Calculated properties

Q: What does HSE06 hybrid DFT give for C on the O site paired with a Ga interstitial in β-gallium oxide (remark: C_O–Ga_i(+6) may not be converged)?
A: The (3+/6+) transition level above the valence band is 1.61 eV and the (3+/6+) transition level below the conduction band is 2.57 eV.

Task: estimate the r²SCAN with HSE06 band edges result for As on S's site in CuSCN in P63mc (remark: further charges may be stable).
Answer: (-/0) acceptor level above the valence band 1.28 eV and (-/0) acceptor level below the conduction band 1.92 eV

Q: What does r2SCAN meta-GGA give for Hf on the Si site paired with a Si vacancy in β-silicon nitride (remark: the host may rearrange around Hf_Si–v_Si(-1); the host may rearrange around Hf_Si–v_Si(-2); Hf_Si–v_Si can rearrange into a lower defect)?
A: The (2-/-) double acceptor level above the valence band is 1.15 eV.

Q: What does r²SCAN with HSE06 band edges give for Mg on the Ga site in cubic ordered Ga0.875Al0.125As in No. 216 (Wyckoff position 24g (0.0, 0.25, 0.25))?
A: The (-/0) acceptor level above the valence band is 0.04 eV and the (-/0) acceptor level below the conduction band is 1.43 eV.

Task: estimate the HSE06 hybrid DFT result for a B vacancy in okayamalite (Ca2SiB2O7) (remark: further charges may be stable).
Answer: (2-/-) double acceptor level above the valence band 3.45 eV, (2-/-) double acceptor level below the conduction band 4.28 eV, (3-/2-) triple acceptor level above the valence band 4.12 eV and (3-/2-) triple acceptor level below the conduction band 3.61 eV

Task: estimate the r²SCAN with HSE06 band edges result for Ti vacancy in Li2Ti6O13 in C2/m (site 4i at 0.23 0 0.77) (remark: further charges may be stable).
Answer: (4-/-) transition level above the valence band 2.20 eV and (4-/-) transition level below the conduction band 2.43 eV

Task: estimate the DD-RSH-CAM result for Zr on the La site in monoclinic Ba2LaNbO6 in No. 12.
Answer: (+/2+) double donor level above the valence band 1.23 eV and (+/2+) double donor level below the conduction band 4.51 eV

Q: What does r2SCAN meta-GGA give for H in an interstitial position paired with H in an interstitial position in 2H-tungsten diselenide?
A: The (0/2+) transition level above the valence band is -0.07 eV.